Crystal, Case, Method, Remark, Absolute electrostatic potential energy difference between the vacuum regions on either side of the slab [eV]
a free-standing (110) film of 5 cation layers cut from polar orthorhombic (Pmn21) HfO2, "indexed on a 3.4 × 5.1 × 3.8 Å cell, with 1 HF taken up on each face per 47 Å² cell", r2SCAN on r2SCAN+rVV10 geometries, not checked against measurements; sensitive to the arrangement of H, 0.00
freestanding anatase (I41/amd) TiO2 (100) slab with 8 cation layers, "2×1 cell, with 2 H2O taken up on each face per 72 Å² cell", PBEsol on r2SCAN+rVV10 geometries, not checked against measurements; sensitive to the arrangement of H, 0.01